DFT results

compound & space group & theory & average volume per atom [Å3/atom] \\
\hline
Au$_5$Pd & R32, rhombohedral & MACE-MPA-0 (machine-learned potential) & 17.6 \\